DFT results

hybrid DFT (HSE06) predicts that Ga on Al's site next to Li on Al's site in wurtzite AlN [P63mc] (charge -1, spin 1/2, about Cs symmetry) has a net spin on all the Al atoms of 0.00 electrons, a net spin on all the Ga atoms of -0.01 electrons, a net spin on all the Li atoms of 0.02 electrons and a net spin on all the N atoms of 0.99 electrons.